Q: What does DFT-r2SCAN give for an O atom (bonded to 2 In, 1 Ga and 1 Zn at 1.92 to 2.18 Å) in low-density amorphous InGaZnO4 (5.24 g/cm³) (non-defective cell, melt-quench realization 7) (remark: such values missed their lab check; a learned potential made the glass)?
A: The ¹⁷O quadrupolar coupling constant C_Q is 2.70 MHz and the EFG asymmetry parameter η is 0.46.